Computed values

r2SCAN+rVV10 shifted to the HSE06 gap run on monoclinic GaH2(BH4) [#15] finished: refractive index at 11° from [001] at a wavelength of 589 nm = 1.71, b-axis refractive index at 589 nm = 1.71, n(589 nm) at 46° from the a axis = 1.80
r²SCAN run on monoclinic Na3NpO4(O2) [#14] finished: formation enthalpy = -2.08 eV atom⁻¹
r2SCAN+rVV10 shifted to the HSE06 gap run on monoclinic CsIn4Cl5 [#12] finished: refractive index at 45° from [001] at a wavelength of 589 nm = 2.25, b-axis refractive index at 589 nm = 2.27, n(589 nm) at 17° from the a axis = 2.29
r²SCAN run on monoclinic LaPtAuSn2 [#11] finished: d_NN(Pt–Sn) = 2.61 Å, d_NN(Au–Sn) = 2.76 Å, d_NN(La–Au) = 3.40 Å
r²SCAN run on Co12Zn2P7 [P-6] finished: formation enthalpy = -0.38 eV atom⁻¹
r2SCAN+rVV10 run on monoclinic Ca5GaBi6 [#12] finished: volume-normalised absorption cross-section of a small spherical particle in water over 400–700 nm = 24 μm²/μm³, volume-normalised absorption cross-section of a small spherical particle in water over 700–1350 nm = 2.8 μm²/μm³
r²SCAN run on rhombohedral W3Mn20C6 [#166] finished: incompressibility = 143 GPa
r2SCAN+SOC run on V4W3Fe [P4/mmm] finished: m_L(Fe) with spins along the c direction = 0.049 Bohr magnetons, orbital contribution to the Fe magnetic moment with spins oriented along the a axis = 0.058 Bohr magnetons
HSE run on RbLi2AsS4 [I-42m] finished: calculated direct band gap = 3.04 eV, calculated band gap in the presence of spin-orbit coupling = 3.02 eV
r²SCAN run on tetragonal MnPdP [#129] (remark: metallic, and in good metals electrons carry most of the heat) finished: Pugh ratio (K/G) = 3.21, longitudinal sound velocity = 5.24 km/s, transverse sound velocity = 2.46 km/s, average sound speed v_avg = 2.77 km/s, Debye temperature = 347 K, κ_ph,min = 1.0 W m⁻¹ K⁻¹
r²SCAN run on orthorhombic LaAgIn [#44] (remark: metallic, and in good metals electrons carry most of the heat) finished: Pugh ratio (K/G) = 2.25, longitudinal sound velocity = 3.56 km/s, transverse sound velocity = 1.88 km/s, average sound speed v_avg = 2.10 km/s, Debye temperature = 210 K, κ_ph,min = 0.46 W m⁻¹ K⁻¹
r2SCAN+U run on monoclinic Na2Ni(AsO4)(CO3) [#11] finished: μ_Ni = 1.25 Bohr magnetons
r2SCAN+SOC run on monoclinic ordered In1.75Ga0.25O3 [#15] finished: VB spin splitting = 0.00 meV, valence-band spin-splitting coefficient α = 0.00 eV Å, energy separation of the spin-split conduction bands = 0.00 meV, CB spin-splitting coefficient α = 0.00 eV Å
r²SCAN run on orthorhombic ScMgNi [#63] finished: scandium 3d density of states at the Fermi energy per eV per scandium atom = 0.77, nickel 3d density of states at the Fermi energy per eV per nickel atom = 0.37
r²SCAN run on rhombohedral Fe2Co2Ge [#166] finished: μ_Fe = 2.85 Bohr magnetons, μ_Co = 1.65 Bohr magnetons
r²SCAN run on orthorhombic Er3Rh3Ga8 [#71] finished: erbium 5d density of states at the Fermi energy per eV per erbium atom = 0.57, rhodium 4d density of states at the Fermi energy per eV per rhodium atom = 0.68, gallium 4s density of states at the Fermi energy per eV per gallium atom = 0.031, gallium 4p density of states at the Fermi energy per eV per gallium atom = 0.34